DFT results

compound	space group	theory	effective mass of electrons [m_0]
strontium peroxide	I4/mmm, #139	PBEsol	0.59